Simulation summary

Crystal, Space group, Case, Method, Remark, Substitution energy [eV]
hexagonal palladium monotelluride, -, "substitutional magnesium on the palladium site, 1 in 16", r2SCAN+SOC, doubtful: it includes the strain energy of another functional's geometry, -0.73
Cu3Sn2Bi, P63/mmc, "Ge substituting for Sn, 1 in 12", SG4, doubtful: it includes the strain energy of another functional's geometry, 0.44
zirconium dioxide, "P4_2/nmc, no. 137", "substitutional calcium on the zirconium site, 1 in 16", DFT (r2SCAN), -, 7.22
Bi3SbTe6, "P2_1/m, no. 11", "substitutional tin on the bismuth site (site 2 of 3), 1 in 12", DFT (PBEsol), -, 0.15
Mg7ZnO8, "Cm, no. 8", "substitutional sulfur on the oxygen site (site 3 of 8), 1 in 32", SevenNet-0+D3(BJ) (machine-learned potential), -, 3.13
delafossite cuprous aluminate, "R-3m, no. 166", "substitutional selenium on the aluminum site, 1 in 7", optB88-vdW, doubtful: it includes the strain energy of another functional's geometry, 9.77
B2 ruthenium monosilicide, -, "substitutional titanium on the silicon site, 1 in 16", r2SCAN+SOC, -, -1.02
Ni8AgCu3Sn4, "P4/mmm, no. 123", "substitutional arsenic on the tin site (next to 4 Ag, 2 Cu and 8 Ni), 1 in 8", N12, doubtful: it includes the strain energy of another functional's geometry, 0.29